Formula & Space group & Case & Functional & Remark & Result \\
\hline
CH$_{2}$OH adsorbate on Rh(111) with a preadsorbed Me-amd density of 2.5 nm⁻² & - & 1.57 nm² cell, Me-amd: N,N'-dimethylacetamidinate & rev-vdW-DF2 & this method missed its lab check on clean surfaces & formation energy relative to CH$_{4}$(g), H$_{2}$O(g) and H$_{2}$(g) 0.92 eV \\
SiO$_{2}$ on polar GaN surfaces & - & Ga atom (bonded to 3 N at 1.97 to 2.00 Å and 1 Ga at 2.66 Å; 1.8 Å from the defect's centre; 3.6 Å into the GaN from the interface at the Ga face (0001) of GaN) at an N vacancy (charge -1; 3.9 Å into the GaN from the interface at the Ga face (0001) of GaN) in a stack & PBEsol ΔSCF on HSE06 geometries & atoms' shifts narrowly missed their lab check; one small model of the interface & Ga 2p CLS vs. the same atom with the defect absent -0.69 eV; Ga 2p chemical shift due to initial-state effects, relative to the same atom in the defect-free system -0.22 eV; final-state contribution to the Ga 2p core-level shift relative to the same atom without the defect -0.47 eV \\
the third transition state in the aqueous cleavage of the Ge-Ge bond of GeH(GeH3)(OH)-GeH3 (a cluster model of germanium) by NH2O⁻ & - & 3 further explicit waters, etchant at 1 mol/L, associative path; at this point: H transfer & B3LYP-D4/C-PCM & - & r(Ge–Ge_leaving) 4.233 Å; abs(ν$_{imag}$) 1394 cm^-1 \\
one Nb atom on free-standing graphene with a divacancy rebuilt as three pentagons and three heptagons & - & - & RPBE on r²SCAN+rVV10 geometries & the same calculation in r2SCAN+rVV10 missed its lab check & E$_{b}$ at the lowest-energy site, relative to the free atom (positive = bound) 2.81 eV; transition-state energy for penetration relative to the free atom 0.48 eV; energy relative to an adatom on the pristine sheet at its deepest site -2.09 eV; energy of the penetration transition state referenced to the adatom on the pristine sheet 1.21 eV \\
initially bare MgO(100), after replacing 0.7 O per nm² by S & - & reaction O(surface) + 1/2 S2(g) → S(surface) + 1/2 O2(g), 1.41 nm² cell & RPBE//r²SCAN+rVV10 & not checked against measurements & mean energy change of the reaction on going from zero to this coverage 1.87 eV \\
an O vacancy near the interface of SiO2 on the polar faces of 4H-SiC (model 3) & - & 2.7 Å into the amorphous SiO2 from interface 1, the Si face, (0001), of 4H-SiC against SiO2, at a site bonded to 2 Si & r2SCAN meta-GGA & one site in one model; the same calculation in HSE06 missed its lab check & thermodynamic transition level ε(+2/0) relative to the 4H-SiC valence band maximum 0.23 eV \\
bare GaAs(110) & - & etch step CH3Cl(g) → CH3 (on 1 As) + Cl (on 1 Ga) (CH3Cl breaking its C-Cl bond), 1.35 nm² cell & r²SCAN+rVV10 & - & change Δp in the outward component of the cell's electric dipole moment from the starting surface to the activated complex 0.06 e Å; shift in the cell's outward dipole moment in the adsorbed-product state, referenced to the surface before the step -0.11 e Å \\
monoclinic ZrO$_{2}$ & P2$_{1}$/c & La$_{\mathrm{Zr}}$-Ta$_{\mathrm{Zr}}$ complex, charge -1, spin 1/2, about C1 symmetry, nucleus: O with 1 Zr at 2.02 Å, 1 Ta at 2.03 Å and 1 La at 2.41 Å, 2.03 Å from the atom with the most spin & HSE06 hybrid DFT & - & N$_{p}$↑ − N$_{p}$↓ in the atom's PAW sphere -0.002 electrons \\
CH3 adsorbed on Ru/Si-terminated CsCl-type RuSi(110) precovered with 3.1 PF3 per nm² & - & 0.97 nm² surface supercell & optB88-vdW//rev-vdW-DF2 & the same calculation in rev-vdW-DF2 missed its lab check on clean surfaces & adsorption energy (negative values indicate binding) -1.76 eV; ΔΔE_ads vs. clean surface (positive = weaker binding) 0.04 eV \\
amorphous phase of In-Ga-Zn-O with 1:2:1 cation stoichiometry & - & O atom (bonded to 2 Ga and 1 Zn; to 2 Ga without the defect; 3.16 Å from the defect) at interstitial H (charge -1; as H on metal; nearest metals Ga at 1.5 Å, Zn at 2.3 Å, Ga at 3.1 Å, Ga at 3.2 Å and Ga at 3.2 Å) & HSE06 on r²SCAN geometries & such values missed their lab check; a learned potential made the glass; usually not the lowest form at this charge & ¹⁷O quadrupole coupling C_Q (eQV_zz/h) -5.17 MHz \\
gaseous ZrCpH2 & - & name: (cyclopentadienyl)dihydridozirconium & binary-encounter-Bethe (BEB) theory on G0W0 levels//ωB97X-D3(BJ) & not checked against measurements & total electron impact ionisation cross-section at 8 eV 0.251 Å²; total electron impact ionisation cross-section at 10 eV 0.824 Å²; total electron impact ionisation cross-section at 12 eV 2.46 Å²; total electron impact ionisation cross-section at 15 eV 4.93 Å²; total electron impact ionisation cross-section at 20 eV 8.96 Å²; total electron impact ionisation cross-section at 30 eV 14.2 Å² \\
AlSb (F-43m) with O on 3.12% of the Sb sites (5.4×10²⁰ cm⁻³) & - & periodic array of neutral dopants, at the undoped r2SCAN+rVV10 lattice, site symmetry 3m, no spin-orbit coupling & r2SCAN meta-GGA & not checked against measurements; other states lie between the host-like edges & theoretical E$_{g}$(doped) − E$_{g}$(undoped), taken between host-like band edges 0.042 eV \\
unsupported 2-cation-layer Hf$_{0.5}$Zr$_{0.5}$O$_{2}$ (001) slab cleaved from the tetragonal P42/nmc phase & - & hkl relative to a 3.6 Å × 3.6 Å × 5.2 Å cell, alternating Hf and Zr cation planes, each surface covered with 2 H$_{2}$O per 26 Å² cell & r²SCAN+rVV10 & not checked against measurements; it may have no barrier to the lower form; sensitive to the arrangement of H; only metastable & average cation Bader charge in cation layer 1 (counted from the surface with the higher vacuum level) 2.70 e; average cation Bader charge in cation layer 2 (counted from the surface with the higher vacuum level) 2.67 e \\
bare tetragonal W2N(001), of the β-Mo2N type & - & etch step *W + *NH2 + HF(g) → *W-F + NH3(g) (HF turning NH2 into NH3; once the site has reacted with 2 HF), surface unit cell of 1.46 nm² & r²SCAN+rVV10 & not checked against measurements; other bonds change too; the surface is metastable, as it has a lower form & ΔE$_{rxn}$ (separated reactants → separated products, most favourable site found) 0.13 eV \\
dissociation of adsorbed Ru(C$_{2}$H$_{5}$)Cl$_{3}$ into adsorbed Ru(C$_{2}$H$_{4}$)Cl$_{3}$ and H on the Al/Ru-terminated RuAl(110) surface & - & - & RPBE//rev-vdW-DF2 & this method puts whole depositions too far uphill & energy change of the surface reaction, each species adsorbed on its own -0.10 eV \\
single Cs atom on suspended single-layer 1T-HfSe$_{2}$ with one V_Se in the top face & - & at the energy maximum along the penetration reaction coordinate & r²SCAN+rVV10 & - & z (mid-plane of the sheet = 0) -1.00 Å; net Bader charge of Cs 0.72 e; r$_{min}$(Cs–Se) 3.08 Å; r$_{min}$(Cs–Hf) 3.79 Å; sheet distortion energy (E$_{dist}$) 4.87 eV \\
gas-phase protolysis MgCp2 + CH3OH → Mg(CH3O)Cp + CpH & - & - & CCSD(T)//ωB97X-D3(BJ) & - & H(products) − H(reactants) at 298 K 46.3 kJ mol⁻¹ \\
F/Ag(100) with 18.1 F atoms nm⁻² adsorbed on the originally clean surface & - & reaction HF(g) → F(surface) + 1/2 H2(g), surface unit cell of 1.33 nm² & RPBE//r²SCAN+rVV10 & r2SCAN+rVV10 missed its lab check; a rebuilt layer, which a real surface needn't reach & mean energy change of the reaction on going from zero to this coverage 0.66 eV \\
dissociation of [Cr(C$_{2}$H$_{6}$O$_{7}$P$_{2}$)(H$_{2}$O)$_{4}$]⁺ into [Cr(C$_{2}$H$_{5}$O$_{7}$P$_{2}$)(H$_{2}$O)$_{4}$] and H⁺ in aqueous solution & - & ligand, in any protonation state: 1-hydroxyethane-1,1-diphosphonate & r²SCAN-D4/SMD//B3LYP-D4 with 12 explicit outer waters & the same calculation in ωB97M-V/SMD missed its lab check; the method's mean absolute error on like measurements is 2.6 log units & dissociation constant (pKa, 25 °C) 2.8 \\
substitutional boron on an ruthenium site in a-Ru$_{50}$Ti$_{50}$ & - & mean value over the sites sampled & r2SCAN meta-GGA & not checked against measurements; a learned potential made the glass; the glass settled further at some sites & substitution energy relative to bulk B and bulk Ru 0.56 eV \\
orthorhombic HfO$_{2}$ & Pca2$_{1}$ & La$_{\mathrm{Hf}}$-Zr$_{\mathrm{Hf}}$ complex, charge 0, spin 1/2, about C1 symmetry, nucleus: O with 1 O at 2.08 Å, 2 Hf at 2.09 to 2.10 Å and 1 La at 2.32 Å, with the most spin & r²SCAN on HSE06 geometries & a lower, rearranged state exists; the electron may be partly the host's own; in a test radical the isotropic part was over 25% off the all-electron value & ¹⁷O isotropic hyperfine coupling constant -80.7 MHz; A$_{dip}$(¹⁷O) (A∥ = A$_{iso}$ + 2A_dip) -81.2 MHz \\
hydrogen interstitial defect in a-Ga-Zn-O, Ga/Zn = 1/5 & - & number of atoms: 150, sample index: 5 & r²SCAN + transition-state theory & a learned potential made the glass; not checked against measurements & ratio of proton to deuteron diffusivity at 100 °C 1.2; ratio of proton to deuteron diffusivity at 200 °C 1.2; ratio of proton to deuteron diffusivity at 300 °C 1.2; ratio of proton to deuteron diffusivity at 400 °C 1.3 \\
Fe(C$_{6}$H$_{4}$NS)(C$_{5}$H$_{5}$)(s) & - & molecular crystal, space group Pnma, Z = 4 & rev-vdW-DF2 & - & average iron–carbon bond length 2.036 Å; shortest intermolecular carbon–hydrogen contact distance 2.76 Å; shortest intermolecular nitrogen–hydrogen contact distance 2.66 Å; shortest intermolecular hydrogen–hydrogen contact distance 2.27 Å \\
SiC & P63mc & Ge on Si's site at the Si core of the basal 90° Shockley partial, 4H polytype, Burgers vector 1/3⟨1-100⟩, line along ⟨11-20⟩, glide plane (0001), core structure: glide set, with the single-period reconstruction, one defect per 12.3 Å of line & dielectric-dependent r²SCAN hybrid on r²SCAN geometries & the same calculation in r2SCAN missed its lab check in Si & segregation energy to the dislocation for charge state 0, sign chosen so that positive means attraction 0.32 eV \\
N dangling bond (backed by two Si) with Se in place of the N near the interface of SiO2 on Si3N4 & - & 4.4 angstroms inside the Si$_{3}$N$_{4}$ (amorphous) from interface 1 & HSE06 hybrid DFT & one site in one model; shallow levels aren't counted & equilibrium trap charge state with E$_{F}$ at E$_{v}$ of a-Si$_{3}$N$_{4}$ 2 e; stable charge state at the CBM of amorphous Si$_{3}$N$_{4}$ 0.00 e \\
interstitial O in amorphous In-Ga-Zn oxide (In:Ga:Zn = 3:1:2) & - & at a site where it rests at charge 0 as a peroxide ion, with O bonded to Ga at 1.86 Å, In at 2.27 Å, and O bonded to Zn at 2.02 Å, In at 2.32 Å & HSE06 hybrid DFT & a learned potential made the glass; not checked against measurements, and a related check on crystals missed; the RPA puts such levels lower in energy; one site in one model & trap depth E$_{c}$ − E$_{t}$ (0/2-) 0.59 eV \\
amorphous SiO2 with 4.1 OH per nm² & - & loss peak (mostly the O-C stretch of CH3 bonded to O; the lower in wavenumber of 2 such) in the infrared difference spectrum (after less before, reacting groups only, field normal to the surface, 20 cm-1 line width) of the step O-H* + O-Hf(OMe)3* → (O)2Hf(OMe)2* + MeOH (earlier: Hf(OMe)4 monomer binds at O-H and loses OMe as MeOH), 1.5 nm² cell & r²SCAN+rVV10 & not checked against measurements; one small patch, and a learned potential made the glass; the product may have lower forms & decrease in IR intensity per cell (single-line equivalent, matched by peak height) 250 km/mol \\
rhombohedral LaAlO$_{3}$ & - & Mg$_{\mathrm{Al}}$-N$_{\mathrm{O}}$ complex, minimum-energy configuration at every charge state & HSE06 hybrid DFT & rough, as the host's stress is far from linear; not checked against measurements & P$_{min}$ (q = +4, E$_{F}$ at VBM), lowest principal value of the elastic dipole tensor P$_{ij}$ (P > 0 for expansion) 13.2 eV; intermediate principal component of the defect elastic dipole in charge state +4, Fermi energy at the valence-band maximum, positive for a defect that expands the host 29.1 eV; maximum eigenvalue of the elastic dipole tensor P$_{ij}$ for q = +4 and E$_{F}$ = E$_{VBM}$ (positive = expansive) 41.2 eV \\
amorphous phase of In-Ga-Zn-O with 1:4:1 cation stoichiometry & - & O atom (bonded to 1 In and 2 Ga at 1.99 to 2.11 Å), quenched, defect-free, sample ID 8 & r2SCAN meta-GGA & such values missed their lab check; a learned potential made the glass & ¹⁷O quadrupole coupling C_Q (eQV_zz/h) 3.40 MHz; η (EFG) 0.81 \\
A-La$_{2}$O$_{3}$ & - & Co$_{\mathrm{La}}$, charge +2, spin 3, about Cs symmetry, nucleus: O with 1 Co at 1.79 Å and 3 La at 2.60 to 2.77 Å, 1.79 Å from the atom with the most spin, mean of 2 alike & DD-PBE0 on HSE06 geometries & a lower, rearranged state exists & ¹⁷O isotropic hyperfine coupling constant -11.9 MHz; A$_{dip}$(¹⁷O) (A∥ = A$_{iso}$ + 2A_dip) 2.11 MHz; ¹⁷O C$_{Q}$ 2.39 MHz; Voronoi atomic spin population ρ 0.477 electrons \\
Rh(CH$_{2}$CHCH$_{2}$)(CO)$_{2}$ on Al/Rh-terminated RhAl(110) with 4.0 preadsorbed Al(CH$_{3}$) per nm² & - & 1.01 nm² surface supercell & rev-vdW-DF2 & an adsorbed state may be short-lived & Bader net charge Q$_{ads}$ -0.82 e; change in work function due to adsorption -0.22 eV; wavenumber of the stiffest harmonic adsorbate mode 3143 cm^-1 \\
C-type Y$_{2}$O$_{3}$ & - & Ni$_{\mathrm{Y}}$, charge 0, spin 1/2, on the Y site with 6 O at a mean 2.28 Å, about Ci symmetry, nucleus: Y with 6 O at 2.23 to 2.34 Å, 3.96 Å from the atom with the most spin, mean of 2 alike & r²SCAN on HSE06 geometries & hardly checked against measurements for such a metal; the isotropic part lacks core polarization & A$_{iso}$(⁸⁹Y) 0.65 MHz; anisotropic ⁸⁹Y hyperfine parameter b (A∥ = a + 2b) 0.27 MHz \\